First-principles data

When monoclinic LiVO$_3$·H$_2$O in P2$_1$/m, #11 is calculated with r2SCAN+rVV10, the formation energy with respect to competing phases is 14 meV atom⁻¹. When rhombohedral Zn$_2$SeS in R3m, #160 is calculated with DFT (r2SCAN), the bulk elastic modulus is 71 GPa. When Ca2NiCuAs2 in P-6m2 is calculated with BEEF-vdW, the theoretical energy gap is 0.0 eV. When rhombohedral NbIr$_3$Zn$_2$ in R$\bar{3}$m, #166 (NM calculation) is calculated with DFT (r2SCAN), the atomic volume is 15 Å³/atom. When triclinic GaCl$_2$F in P$\bar{1}$, #2 is calculated with r2SCAN+rVV10, the magnetization M is 0.0 Bohr magnetons per atom. We ran r2SCAN+rVV10 on cubic CaMg$_{26}$O$_{27}$ in Fm$\bar{3}$m, #225 and found that its atomic volume is 9 Å³/atom. When trigonal GaHfN$_2$ in P3m1, #156 is calculated with DFT (r2SCAN), the crystal density is 9.53 g/cc, the formation energy with respect to competing phases is 436 meV atom⁻¹, the atomisation energy per atom is 5.57 eV per atom and the density of states at the Fermi energy is 0.41 per eV per atom. When monoclinic In$_3$Ga$_3$As$_2$Se$_6$ in P2, #3 is calculated with r2SCAN+rVV10, the magnetization M is 0.0 Bohr magnetons per atom. We ran DFT (r2SCAN) on monoclinic ThZrO$_4$ in C2/c, #15 and found that its bulk elastic modulus is 167 GPa. When cubic Ni$_4$GaSi$_7$ in P$\bar{4}$3m, #215 is calculated with DFT (r2SCAN), the crystal density is 5.27 g/cc, the formation energy with respect to competing phases is -11 meV atom⁻¹, the atomisation energy per atom is 4.89 eV per atom and the density of states at the Fermi energy is 0.21 per eV per atom. When monoclinic Sr$_3$C$_{14}$O$_3$ in P2$_1$, #4 is calculated with r2SCAN+rVV10, the crystal density is 3.47 g/cc, the formation energy with respect to competing phases is 87 meV atom⁻¹, the atomisation energy per atom is 6.94 eV per atom and the density of states at the Fermi energy is 0.14 per eV per atom. When orthorhombic titanium sesquioxide (Ti$_2$O$_3$) in Immm, #71 is calculated with r2SCAN+U, the shear elastic modulus is 81 GPa and the Young's modulus of elasticity is 213 GPa. Measurements on Ti2O3 (R-3c) find a shear modulus of 94.5 GPa.